* dehydrated a-SiO2 (strained, exposed Si sites, 1.4 free OH nm⁻²), C atom (bonded to 3 H and O; C-O 1.44 Å; one of 2 alike) of intact adsorbed SiPh(OMe)3, coverage 0.69 × 10¹⁴ cm⁻²: r2SCAN+rVV10 (remark: one small patch, and a learned potential made the glass; the surface is metastable, as it has a lower form; at best metastable, as a reacted form is lower) d_C-H 1.09 Å, height z (z = 0 at the top heavy atom of the adsorbate-free surface) -0.6 Å
* clean rutile GeO2(110) slab, ordered monolayer of the carboxylic acid C13H26O2 (R-COOH → RCOO* + H*, R = dodecyl, H* on a surface anion), areal density 2.8 nm⁻², 1-molecule supercell: r2SCAN+rVV10 on rev-vdW-DF2 geometries (remark: not checked against measurements; sensitive to the slab's thickness) average reaction energy per adsorbate (uncoated surface and gas as reference, negative = favourable) -3.22 eV
* amorphous indium gallium oxide with an atomic In:Ga ratio of 3:1, In atom (bonded to 5 O and 1 H; to 6 O without the defect; 2.01 Å from the defect) at interstitial H (charge -1; as H on metal; nearest metals Ga at 1.7 Å, In at 2.0 Å, Ga at 2.6 Å, In at 3.6 Å and Ga at 3.7 Å): r2SCAN meta-GGA (remark: such values missed their lab check, which had only other elements; a learned potential made the glass; usually not the lowest form at this charge) C_Q(¹¹⁵In) -233 MHz, quadrupole asymmetry parameter η 0.88
* atomic nitrogen adsorbed as a layer on Al/Ru-terminated RuAl(110), slab area 1.01 × 10⁻¹⁴ cm² per cell: RPBE//rev-vdW-DF2 (remark: not checked against measurements) integral formation energy per adsorbate at 1.0 nm⁻², referred to gaseous N2 -0.46 eV, integral formation energy per adsorbate at 3.9 nm⁻², referred to gaseous N2 -0.38 eV, integral formation energy per adsorbate at 5.9 nm⁻², referred to gaseous N2 -0.12 eV, integral formation energy per adsorbate at 7.9 nm⁻², referred to gaseous N2 0.03 eV
* wurtzite AlN with Be on 12.5% of the cation sites and Sn on 12.5% of the cation sites, stress-free, one quasi-random Al36Be6Sn6N48 cell, uniform polarization reversal through the layered hexagonal structure: r2SCAN meta-GGA (remark: not checked against measurements) ferroelectric switching barrier 282.4 meV per formula unit, energy of the switched state relative to the initial state, with the dopant sites unchanged -2.5 meV per formula unit, half the switched polarization along c 132.9 μC/cm²
* single Mg atom adsorbed at a close-packed step of Ni(100): r2SCAN+rVV10 (remark: this method missed its lab check on barriers) upper-terrace surface diffusion activation energy, hop mechanism 0.340 eV, hop barrier for an adatom attached at the step's foot, moving along the step 0.249 eV, hopping barrier for interlayer transport down the step, measured from the upper-edge site 0.777 eV, step-edge (Ehrlich–Schwoebel) barrier for interlayer hopping, descent saddle minus terrace saddle 0.631 eV, E_ex for descent of the step (from the upper edge) 1.054 eV, saddle-point energy for step descent by exchange relative to the terrace-diffusion saddle point 0.907 eV
* hydroxylated monoclinic ZrO2(-111) surface (4.5 bridging OH/nm²), Br atom (bonded to Hf, and to Zr of the surface; accepting an H bond from O; one of 2 alike) of intact adsorbed HfBr4, coverage 0.75 × 10¹⁴ cm⁻²: HSE06 ΔSCF on r2SCAN+rVV10 geometries (remark: its lab check passed, but had no case like this; a bond of the surface opens) BE(Br 3d5/2) relative to E_vac of the surface prior to adsorption (single-line experimental calibration) 73.75 eV
* 3C-SiC (F-43m), Co on Si's site, net spin 1 μB at charge 0 and 2 μB at charge -1, in a metastable form at charge -1: HSE06 hybrid DFT ΔQ (0/-1) 0.78 amu^½ Å, peak atomic displacement for the 0/-1 charge-state pair 0.09 Å
* ZrN (Fm-3m), randomly placed Ru atoms on Zr sites, 12.0 per 100 lattice sites, or 24% of the Zr sites: DFT (PBEsol) ρ 7.84 g/cc, volume dilatation referred to a perfect lattice of as many sites (uncertain by no less than 0.5 percentage points) -3.5 %
* bare AlN (10-10) substrate, C atom (in C2H6N; bonded to 3 H and N; C-N 1.45 Å) of reacted ZrCp(NMe2)3 (split into C9H17N2Zr (on Al and N) and C2H6N (on Al)), coverage 0.59 × 10¹⁴ cm⁻²: HSE06 ΔSCF on r2SCAN+rVV10 geometries (remark: its lab check passed, but had no case like this; other products may be lower) BE(C 1s) relative to E_vac of the surface prior to adsorption (single-line experimental calibration) 289.97 eV
* one HF molecule on free-standing graphene with a divacancy whose 4 rim atoms are replaced by N: RPBE-D3(0) on r2SCAN+rVV10 geometries (remark: r2SCAN+rVV10 missed its lab check on the few such cases measured) E_ads (physisorption, negative = bound) -0.620 eV
* amorphous oxide with a metal composition of In:Ga:Zn = 2:1:2, O atom (bonded to 1 In, 1 Ga and 2 Zn; 3.70 Å from the defect) at interstitial H (charge +1; as a hydroxyl; nearest metals Zn at 2.5 Å, In at 2.7 Å, Zn at 2.7 Å, In at 2.8 Å and In at 3.5 Å): HSE06 on r2SCAN geometries (remark: such values missed their lab check; a learned potential made the glass; includes a lasting rearrangement of the glass) ¹⁷O quadrupolar coupling constant C_Q -2.24 MHz
* alpha-Al2O3 (R-3c), La_Al-Y_Al pair, lowest-energy structure taken separately for each charge: r2SCAN meta-GGA (remark: the supercell may bias an open shell's anisotropy; not checked against measurements) P_min (q = +1, E_F at VBM), lowest principal value of the elastic dipole tensor P_ij (P > 0 for expansion) 35.0 eV, middle of the three eigenvalues of the elastic dipole P, charge state q = +1, Fermi level pinned at the VBM, P > 0 for expansion 52.8 eV, largest principal value of the elastic dipole tensor in charge state +1 with the Fermi level at the VBM (positive for lattice expansion) 56.6 eV
* GaAs, C_As-v_Ga pair, total magnetic moment 0 μB for q = 0 and 1 μB for q = -1, metastable configuration at q = -1: HISS (remark: the same atoms are lower as another defect; the pair isn't bound at some charges; this method missed its lab check) acceptor ionization energy (0/-) 1.37 eV, (0/-) acceptor level below the conduction band 0.35 eV
* amorphous oxide with a metal composition of In:Ga:Zn = 3:1:1, O atom (bonded to 4 In; 2.74 Å from the defect) at an O vacancy (charge 0; the missing O was bonded to 4 In; nearest metals In at 1.9 Å, In at 2.3 Å, In at 2.6 Å, In at 2.6 Å and In at 2.8 Å): r2SCAN meta-GGA (remark: not checked against measurements; a learned potential made the glass; it may ionize in a larger cell; with the core hole its sign may differ) initial-state ΔBE(O 1s) vs. the O mean in the defect-free film 0.07 eV, initial-state chemical shift of the O 1s XPS binding energy from the same atom's defect-free value 0.09 eV
* Si, Te_Si-O_i pair, charge +1, spin 1/2, about Cs symmetry, nucleus: Si with 4 Si at 2.35 to 2.36 Å, 5.75 Å from the atom with the most spin, mean of 2 alike, the lower in isotropic coupling's size of 2 such: PBEsol on HSE06 geometries (remark: probably depends on the cell's size; the isotropic part lacks core polarization) isotropic hyperfine constant a(²⁹Si) -18.7 MHz, silicon-29 dipolar hyperfine coupling constant (A∥ − A_iso)/2 -0.41 MHz